Computed values

* Sb at the Cu(111)/Ta$_{2}$N(0001) coincidence interface (trigonal Ta$_{2}$N, Ta-terminated), 0.72 nm² of interface per solute atom, surface cell ratio 13:9, relative rotation 13.9°, residual Ta$_{2}$N strain -1.2% / -1.2%: RPBE (remark: the same calculation in r2SCAN missed its lab check; an idealized interface, with no sites tried inside the Ta2N; the conductor would break within itself first) Rice-Wang change in the work of separation per solute atom (negative if embrittling) (solute on the Cu fracture surface) -1.16 eV
* reactant-side complex (gas-phase ligand exchange, HfH$_{2}$Cl$_{2}$ + AlH$_{3}$ → HfH$_{3}$Cl + AlH$_{2}$Cl), 2S+1 = 1: ωB97M-V//ωB97X-D3(BJ) (remark: not checked against measurements) enthalpy at 298 K relative to the separated reactants -164.5 kJ/mol
* cleavage of the Si-N bond in Si(NH$_{2}$)F$_{2}$-NHSiH$_{3}$ (Si3N4 cluster model) by aqueous HF in the presence of H$_{3}$PO$_{4}$, 1 M pre-complexed etchant, +3 explicit H2O, associative route: ωB97M-V/SMD//B3LYP-D4 (remark: this method missed its lab check; probably overstates the barrier, as another protonated group would leave first; ωB97M-V's Si-N barriers are far below those from measured etch rates) Gibbs energy barrier at 25 °C (largest rise from the reactants or any minimum reached first) 86.5 kJ/mol, log10 of the Eyring rate per bond in s⁻¹ (25 °C, 1 mol/L of preassociated etchant) -2.4
* Al(CH$_{3}$)$_{2}$Cl on the CH$_{3}$O-modified Al$_{3}$Ta(110) slab (aluminum termination, initial CH$_{3}$O surface density 8.6 per nm²), in-plane cell area 1.4 nm²: optB88-vdW//rev-vdW-DF2 (remark: the same calculation in rev-vdW-DF2 missed its lab check on clean surfaces; an adsorbed state may be short-lived; the layer has a lower arrangement that the search missed) adsorption energy (negative if bound) -0.63 eV
* baddeleyite-type hafnium oxide, Nb-Ba pair (NbHf–BaHf), charge -2, spin 1/2, about C1 symmetry, nucleus: O with 1 Hf at 1.99 Å, 1 Nb at 1.99 Å and 1 Ba at 2.55 Å, 1.99 Å from the atom with the most spin: DD-PBE0 on HSE06 geometries (remark: the sign means little, as η is near 1) quadrupole coupling eQVzz/h of ¹⁷O -2.12 MHz
* a bilayer of H-MoSeTe (Te-Mo-Se from the bottom) on H-MoSeTe (Se-Mo-Te from the bottom) midway between AbA BcB and AbA CaC stacking, sites lettered from the bottom, anions in capitals: HSE06-D3(BJ) on r2SCAN+rVV10 geometries (remark: not checked against measurements; sensitive to the layer spacing, which this method didn't relax) energy relative to AbA BcB stacking 34.23 meV per unit cell
* amorphous SiO2 with 4.1 OH per nm², etch step (*O)2SiF2 + H(g) → (*O)SiHF2 + *O• (H• breaking the Si-O back bond, from the Si side; once the site has reacted with 1 HF), at a site with one Si that starts bonded to F at 1.57, F at 1.58, O at 1.60 and O at 1.61 Å, whose 1.61 Å bond breaks, 1.45 nm² cell: r2SCAN+rVV10 (remark: one patch of a glass that a learned potential made; one site of one small amorphous model; the saddle may be that of another motion; the surface is metastable, as it has a lower form) zero-point correction to the activation barrier (from the adsorbed state) 0.13 eV, zero-point correction to the transition-state energy (relative to the separated reactants) 0.18 eV
* bare rutile GeO2(110), ordered monolayer of the alcohol C18H38O (R-OH → RO* + H*, R = octadecyl, H* on a surface anion), 4.2 molecules per nm², 3 per cell: r2SCAN+rVV10 on rev-vdW-DF2 geometries (remark: this kind of calculation missed its lab check; sensitive to the slab's thickness; such changes were mostly too negative; protons moved, so the layer isn't quite the equation's product) change in work function on coating (the step in the vacuum level, with no band bending) -2.29 eV
* thermal Ir ALD on Ir(211) with (EtCp)Ir(CHD) as the precursor and N$_{2}$H$_{4}$ as the co-reactant, doses: 10 Pa for 2 s then 100 Pa for 10 s, with 5 s purges, chd: 1,3-cyclohexadiene: a mean-field microkinetic model on RPBE//rev-vdW-DF2 (worse than guessing on published processes) (remark: this model missed its lab check; every site acts as a step edge in the model; the precursor already loosens a ligand as it lands; the model has no sink for the precursor's carbon, so any that stays limits growth; near this end, growth that counts as self-limited may still rise with the dose) lowest temperature of the ALD window (scanned from 50 to 400 °C) 325 °C
* zinc-blende indium antimonide in F-43m, Se dopant on a Sb site (SeSb): DD-RSH-CAM (remark: a further charge may be stable; this method missed its lab check) highest stable charge 1 e, lowest stable charge 0.00 e
* wurtzite gallium nitride in P6$_{3}$mc, vacancy-Sc pair (VGa–ScGa), charge -1, spin 1, about Cs symmetry, nucleus: Ga with 4 N at 1.92 to 1.94 Å, 1.93 Å from the atom with the most spin, mean of 2 alike: HSE quadrupole coupling eQVzz/h of ⁶⁹Ga 9.81 MHz, field-gradient asymmetry η 0.89, net spin on the atom (in its Voronoi cell) -0.002 electrons, net s spin on the atom (in its PAW sphere) -0.005 electrons, net p spin on the atom (in its PAW sphere) -0.010 electrons, net d spin on the atom (in its PAW sphere) 0.010 electrons
* amorphous In-Ga oxide (In:Ga = 2:1), O atom (bonded to 4 In; to 3 In without the defect; 3.81 Å from the defect) at an O vacancy (charge 0; the missing O was bonded to 4 In; nearest metals In at 1.7 Å, In at 1.9 Å, In at 2.3 Å, In at 2.4 Å and Ga at 3.5 Å): LAK on r2SCAN geometries (remark: such values missed their lab check; a learned potential made the glass; it may ionize in a larger cell) quadrupole coupling C_Q of ¹⁷O 3.32 MHz